{"formula": "rhombohedral Sb(01-15)/rhombohedral ZnPtF6(12-32) junction", "xc": "r2SCAN+rVV10", "shortest interatomic distance across the interface [Å]": 2.68, "interface dipole potential step ΔV [eV]": -2.43}